r2SCAN run on Σ29 (423)[11-2] symmetric tilt grain boundary in fcc Al finished: nearest-neighbor Al-Al distance (shortest) = 2.64 Å